DFT results

amorphous SiO2 with 4.1 F per nm², etch step (*O)2SiF2 + H2O(g) → (*O)SiF2(OH) + *OH (H2O breaking the Si-O back bond; once the site has reacted with 1 HF), at the Si that starts bonded to F at 1.56, F at 1.57, O at 1.60 and O at 1.60 Å, whose 1.60 Å bond breaks, 1.45 nm² cell by HSE06-D3(BJ)//r2SCAN+rVV10 (remark: not checked against measurements; one patch of a glass that a learned potential made; one site of one small amorphous model; the surface is metastable, as it has a lower form) → reactant adsorption energy (negative if bound) -0.41 eV, product energy relative to the separated reactants -0.37 eV, reaction energy ΔE at the best site identified (product minus isolated reactants) -0.43 eV